First-principles data

r²SCAN gives cleavage on the (10-11) plane of VSi2 [P6222] (C40 structure) (remark: this method missed its lab check; r2SCAN probably overstates the clean faces' magnetism; leaves out plastic flow and lattice trapping) a Griffith mode-I fracture toughness (lowest over the crack front's directions) of 1.28 MPa m^0.5 and a Griffith mode-I fracture toughness (highest over the crack front's directions) of 1.29 MPa m^0.5.

r²SCAN predicts that brittle cleavage parallel to the (111) crystallographic plane of cubic boron nitride [F4̄3m, No. 216] (remark: this method missed its lab check; may depend on the slab's thickness; the slab has begun to turn into another phase; leaves out plastic flow and lattice trapping) has a Griffith mode-I fracture toughness of 2.80 MPa m^0.5.

r²SCAN predicts that brittle cleavage parallel to the (210) crystallographic plane of cubic nickel monoaluminide [Pm3̄m, No. 221] (remark: this method missed its lab check; r2SCAN probably overstates the clean faces' magnetism; leaves out plastic flow and lattice trapping) has a Griffith mode-I fracture toughness (lowest over the crack front's directions) of 0.97 MPa m^0.5 and a Griffith mode-I fracture toughness (highest over the crack front's directions) of 1.05 MPa m^0.5.